LDA gives hexagonal WSi2 (P6222) (+1% uniaxial strain along [0001]) an E_strained − E_unstrained of 1.372 meV atom⁻¹ and a uniaxial stress (tension positive) of 3.549 GPa.